Computed values

Bi4SbAs3Se6Te6 in Pm, monoclinic by PBE+D3 -> theoretical energy gap 0.0 eV
tetragonal hafnium dioxide, (100) slab, 8.9 Å thick film by LAK -> theoretical energy gap 3.6 eV [experiment: bulk HfO2 (phase not stated): band gap = 5.8 eV]